compound & space group & system & theory & result \\
\hline
RhBi$_2$ & P2$_1$/c & (001) surface, 9.3 Å thick film & r2SCAN+D3(BJ)-ATM & surface energy 0.94 J/m2 \\
PbSn$_2$S$_3$ & P$\bar{3}$m1 & (11$\bar{2}$0) surface, 8.2 Å thick film & r2SCAN+rVV10 & calculated band gap 1.07 eV \\